With r2SCAN+rVV10, we obtain for a Si dangling bond (backed by two Si and one Ge, a centre of the Pb family) near the interface of SiO2/Si0.75Ge0.25(001) strained to Si (0.9 Å into the Si0.75Ge0.25 from interface 1, total charge 0, reaction: Si-H + NH3 → Si-NH2 + H2) (remark: one path at one site in one model; not checked against measurements) an energy of the initial state relative to the neutral passivated site alone and NH3 in the gas of -0.31 eV, an energy of the transition state relative to the neutral passivated site alone and NH3 in the gas of 1.11 eV and an energy of the final state relative to the neutral passivated site alone and NH3 in the gas of -0.16 eV.